DFT results

According to AFQMC on cohesion (with the RPA's size correction), BeSnN2 (I-42d) has an E_coh (AFQMC) of 4.625 eV per atom and a ratio of the correlation contribution to the total cohesive energy of 47 %.
According to r²SCAN, FePd₄Pt₅ (#65) has a crystal density of 16.24 g/cm^3, a formation energy ΔEcp relative to the most competing phases of 2 meV/atom, a cohesive energy of 5.10 eV per atom and a DOS at EF of 0.97 per eV per atom.